{"formula": "Cr3Si-type Mo₃Pt", "case": "copper-on-platinum substitution, 1 of 8 replaced", "xc": "r2SCAN", "substitution energy E_sub [eV]": 0.86}
{"formula": "2H-WTe2", "sg": "P63/mmc", "case": "Pt substituting for W, 1 in 8", "xc": "HSE06", "remark": "doubtful: it includes the strain energy of another functional's geometry", "substitution energy E_sub [eV]": 1.23}
{"formula": "IrRhNi₂", "sg": "P4mm", "case": "copper-on-nickel substitution (next to 4 Ir and 8 Ni), 1 of 16 replaced", "xc": "r2SCAN", "remark": "doubtful", "substitution energy E_sub [eV]": 0.15}
{"formula": "CaBi₂TiO₆", "sg": "R3", "case": "tin-on-bismuth substitution (3-fold site), 1 of 6 replaced", "xc": "r2SCAN", "substitution energy E_sub [eV]": 0.49}
{"formula": "Sr₂MgCu₃As₄", "sg": "C222", "case": "gold-on-copper substitution (5-fold site), 1 of 9 replaced", "xc": "HSE06", "remark": "doubtful: it includes the strain energy of another functional's geometry", "substitution energy E_sub [eV]": 0.35}
{"formula": "WAl₅", "sg": "P6₃22", "case": "rhenium-on-aluminum substitution (site 3 of 3), 1 of 30 replaced", "xc": "HSE06", "remark": "doubtful: it includes the strain energy of another functional's geometry", "substitution energy E_sub [eV]": 0.60}
{"formula": "Cu2CdSiS2Te2", "sg": "C2", "case": "Bi substituting for Te, 1 in 8", "xc": "r2SCAN", "substitution energy E_sub [eV]": 1.53}
{"formula": "WSi", "sg": "P4/nmm", "case": "bismuth-on-silicon substitution, 1 of 16 replaced", "xc": "r2SCAN+SOC", "substitution energy E_sub [eV]": 4.42}